Crystal; Space group; Functional; Result
orthorhombic ScHfZn4; Pmmm; DFT (r2SCAN); ρλ along the worst axis 16.3 ×10⁻¹⁶ Ω m²
tetragonal Zr4TiN5; I4/m; DFT (r2SCAN); "magnitude of the Ti quadrupole coupling constant 9.03 MHz; highest ν_NQR(Ti) 1.94 MHz"
CaLaCu2; Fm-3m; DFT (r2SCAN); "Ca–Cu nearest-neighbor distance 3.10 Å; La–Cu nearest-neighbor distance 3.10 Å"
NbVMo6; Amm2; DFT (r2SCAN); "ε2 at 3 eV excluding the intraband (Drude) term 21; ε2 at 5 eV excluding the intraband (Drude) term 18"
orthorhombic Ti5WMn6; Cmmm; DFT (r2SCAN); "elastic stiffness C44 44.7 GPa; elastic stiffness C55 42.6 GPa; elastic stiffness C66 99.7 GPa"
monoclinic C10H16O5; P2_1; r²SCAN+rVV10; "a-axis hole effective mass 11 m₀; effective hole mass parallel to b 16 m₀"
orthorhombic Ba4YMo3O12; Immm; r²SCAN+U; "Mo–O nearest-neighbor distance 1.95 Å; Y–O nearest-neighbor distance 2.17 Å; Ba–O nearest-neighbor distance 2.92 Å"
LaRuIn; C2/m; DFT (r2SCAN); "electron occupation of the 5s subshell per indium atom 1.1; normalized first moment of the occupied In 5s projected density of states about EF -5.80 eV; electron occupation of the 5p subshell per indium atom 2.0; normalized first moment of the occupied In 5p projected density of states about EF -2.22 eV"
monoclinic La6SiSb2Te3; C2/m; r²SCAN+rVV10; "silicon electric field gradient (Vzz) 0.38 ×10²¹ V/m²; ηQ(Si) 0.01; antimony electric field gradient (Vzz) 1.76 ×10²¹ V/m²; ηQ(Sb) 0.17; magnitude of the Sb quadrupole coupling constant 23.2 MHz; highest ν_NQR(Sb) 6.90 MHz"
rhombohedral Ag6IrF12; R-3; hybrid DFT (HSE06); calculated Eg (one spin channel) 3.74 eV
Na10Co4O9; P-1; hybrid DFT (HSE06); "largest magnitude of the magnetisation integrated over one Co-centred atomic sphere 2.41 μB; largest magnitude of the magnetisation integrated over one O-centred atomic sphere 0.19 μB"
NiPtSn2; P-3m1; DFT (r2SCAN); "elastic stiffness C11 180 GPa; elastic stiffness C12 115 GPa; elastic stiffness C13 91.2 GPa; elastic stiffness C33 254 GPa; elastic stiffness C44 76.4 GPa; elastic stiffness C14 8.1 GPa"
monoclinic Ca2Pd6P; C2/m; DFT (r2SCAN); "plasma frequency 4.03 eV; RMS Fermi velocity 5.52 ×10⁵ m/s; resistivity–mean free path product (ρλ) 18.3 ×10⁻¹⁶ Ω m²; ωp,min 3.25 eV; plasma frequency along the direction where it is highest 5.03 eV; resistivity scaling figure of merit ρλ for the best axis 12.2 ×10⁻¹⁶ Ω m²"
trigonal Rb2LiAlH6; P-3m1; DFT (r2SCAN); "magnitude of the Li quadrupole coupling constant 0.017 MHz; highest ν_NQR(Li) 0.008 MHz; aluminum electric field gradient (Vzz) -0.75 ×10²¹ V/m²; ηQ(Al) 0.00; magnitude of the Al quadrupole coupling constant 2.67 MHz; highest ν_NQR(Al) 0.801 MHz"
orthorhombic BaSrSi; Pnma; DFT (r2SCAN); V/N 36.3 Å^3/atom
monoclinic ZnAl2Te2Se2; C2; r²SCAN+rVV10; "DOS-weighted average of E − E_VBM over occupied Te 5p states -2.20 eV; electron occupation of the 4p subshell per selenium atom 4.7; DOS-weighted average of E − E_VBM over occupied Se 4p states -2.83 eV"